First-principles data

crystal	case	functional	remark	transition level above valence band of amorphous In3GaZn2O8 (+1/0) [eV]
a regular O atom (as a self-trapping site) near the interface of amorphous HfO2 on amorphous In3GaZn2O8	5.3 Å into the amorphous HfO2 from interface 2, at a site bonded to 2 Hf	TASK	one site in one model; one charge is only metastable; the glass itself may hold the carrier; the carrier is trapped on other atoms nearby; the same calculation in HSE06 missed its lab check	-0.20